Task: estimate the DFT-r2SCAN result for 4H-SiC (P63mc) with Al on 6.25% of the C sites (3.0×10²¹ cm⁻³) (periodic array of neutral dopants, site beside 4 Si (hexagonal), at the undoped r2SCAN lattice, site symmetry 3m, no spin-orbit coupling) (remark: not checked against measurements; another form is close in energy, and other methods may prefer it).
Answer: computed mean energy of the third-lowest minority-spin impurity band in the gap (above the valence band edge) 2.22 eV, computed bottom of the third-lowest minority-spin impurity band in the gap (above the valence band edge) 1.30 eV, computed top of the third-lowest minority-spin impurity band in the gap (above the valence band edge) 2.92 eV, filling of the third-lowest minority-spin impurity band in the gap 50 %, share on Al of the third-lowest minority-spin impurity band in the gap 24 % and share on Al's neighbors of the third-lowest minority-spin impurity band in the gap 38 %